DFT results

Task: estimate the DFT (PBEsol) result for a manganese-for-vanadium substitution in shcherbinaite (V2O5) (with 12.5% manganese).
Answer: net spin moment of the cell 2 μB and largest spin moment on one atom 1.351 μB

Q: What does r2SCAN+rVV10 give for the neutral zinc vacancy in Zn2Cr3GaSe8 (No. 166) (28-atom simulation cell) (remark: not the ground state; doubtful: the moment doesn't fit the electron count, so bands are partly filled on this k-mesh)?
A: The net spin moment of the cell is 16.4 μB and the largest spin moment on one atom is 3.010 μB.

Task: estimate the DFT (PBEsol) result for a tungsten-for-aluminum substitution in delafossite CuAlO2 (No. 166) (sublattice concentration 1/13).
Answer: net spin moment of the cell 3 μB

Q: What does r2SCAN meta-GGA give for an antimony-for-silicon substitution in BeAg2SiS4 (No. 82) (sublattice concentration 1/5)?
A: The net spin moment of the cell is 1 μB and the largest spin moment on one atom is 0.131 μB.

Task: estimate the r2SCAN meta-GGA result for the neutral strontium vacancy in NaSrAs (No. 216) (24-atom simulation cell).
Answer: net spin moment of the cell 2 μB and largest spin moment on one atom 0.340 μB

Task: estimate the WC result for a manganese-for-sodium substitution in double perovskite Rb2NaInF6 (sublattice concentration 1/4) (remark: doubtful: the moment doesn't fit the electron count, so bands are partly filled on this k-mesh).
Answer: net spin moment of the cell 5.407 μB and largest spin moment on one atom 4.611 μB

Q: What does r2SCAN+D3(BJ) give for a phosphorus-for-sulfur substitution (next to 1 Zn) in Zn2In2S5 (No. 160) (sublattice concentration 1/20) (remark: doubtful: the moment doesn't fit the electron count, so bands are partly filled on this k-mesh)?
A: The net spin moment of the cell is 0.556 μB and the largest spin moment on one atom is 0.150 μB.

Task: estimate the HSEsol result for a selenium-for-bromine substitution in ordered Hf0.5Ti0.5Br3 (No. 162) (with 16.7% selenium).
Answer: net spin moment of the cell 1 μB and largest spin moment on one atom 0.773 μB

Task: estimate the TM result for the neutral magnesium vacancy in ordered Mg0.25Zn0.75Se (No. 215) (32-atom simulation cell) (remark: doubtful: the moment doesn't fit the electron count, so bands are partly filled on this k-mesh).
Answer: net spin moment of the cell 0.888 μB and largest spin moment on one atom 0.098 μB

Task: estimate the DFT (PBEsol) result for the neutral rhodium vacancy in spinel CdRh2O4 (28-atom simulation cell) (remark: doubtful: the moment doesn't fit the electron count, so bands are partly filled on this k-mesh).
Answer: net spin moment of the cell 0.792 μB and largest spin moment on one atom 0.136 μB

Task: estimate the r2SCAN meta-GGA result for a neutral Mn-on-Si antisite in WMn2Si (P4/mmm) (32-atom cell) (remark: doubtful: the moment doesn't fit the electron count, so bands are partly filled on this k-mesh).
Answer: net spin moment of the cell 1.963 μB and largest spin moment on one atom 2.850 μB

Q: What does r2SCAN meta-GGA give for the neutral nitrogen vacancy in K2NiPbN6O12 (No. 202) (44-atom simulation cell)?
A: The net spin moment of the cell is 5 μB and the largest spin moment on one atom is 1.525 μB.

Task: estimate the mBEEF result for Nb substituting for Cr in VMo2CrO6 (R3) (1 in 4) (remark: doubtful: the moment doesn't fit the electron count, so bands are partly filled on this k-mesh).
Answer: net spin moment of the cell 2.417 μB and largest spin moment on one atom 2.180 μB

Q: What does r2SCAN meta-GGA give for Mn substituting for Si in chalcopyrite ZnSiAs2 (I-42d) (1 in 10)?
A: The net spin moment of the cell is 3 μB and the largest spin moment on one atom is 3.730 μB.

Q: What does r2SCAN+rVV10 give for a manganese-for-magnesium substitution in calcium titanate-type MgAl2O4 (sublattice concentration 1/6)?
A: The net spin moment of the cell is 5 μB and the largest spin moment on one atom is 4.302 μB.

Q: What does optB88-vdW give for the neutral zinc vacancy in ZnVF5 (No. 15) (28-atom simulation cell)?
A: The net spin moment of the cell is 6 μB and the largest spin moment on one atom is 1.387 μB.

Task: estimate the SOGGA11 result for a neutral Mo vacancy in Ni2Mo3O8 (P63mc) (26-atom cell).
Answer: net spin moment of the cell 8 μB and largest spin moment on one atom 1.566 μB

Q: What does HSE06 hybrid DFT give for a neutral N vacancy (site 1 of 3) in Hf4CrN5 (R-3m) (40-atom cell)?
A: The net spin moment of the cell is 9.356 μB and the largest spin moment on one atom is 2.408 μB.

Task: estimate the r2SCAN meta-GGA result for a lead-for-scandium substitution in SrSc2O4 (No. 63) (sublattice concentration 1/12).
Answer: net spin moment of the cell 1 μB and largest spin moment on one atom 0.188 μB

Task: estimate the LDA+U result for an iron-for-copper substitution in CuSiO3 (No. 51) (sublattice concentration 1/8) (remark: not the ground state).
Answer: net spin moment of the cell 11 μB and largest spin moment on one atom 3.661 μB

Q: What does optB88-vdW+U give for Er substituting for Sr in SrSiO3 (Pm-3m) (25% Er) (remark: doubtful)?
A: The net spin moment of the cell is 2.583 μB and the largest spin moment on one atom is 2.550 μB.

Task: estimate the r2SCAN+rVV10 result for a neutral chromium interstitial in W2CrS4Se2 (No. 156) (36-atom simulation cell) (remark: doubtful: the cells may be in different spin or electronic states, so their differences needn't come from the stated change).
Answer: net spin moment of the cell 14 μB and largest spin moment on one atom 3.868 μB

Task: estimate the TPSS result for a neutral cadmium-on-aluminum antisite (site 1 of 2) in CdAl2SnO6 (No. 146) (40-atom simulation cell).
Answer: net spin moment of the cell 1 μB and largest spin moment on one atom 0.110 μB

Task: estimate the rVV10 result for S substituting for Cl (site 3 of 6) in FeCl3 (P1) (1 in 24).
Answer: net spin moment of the cell 1 μB and largest spin moment on one atom 3.572 μB